* SnGeSi6 (R3m), at 1 GPa: PBE frequency of the lowest Γ-point optical mode (negative values denote imaginary frequencies) 84.92 cm⁻¹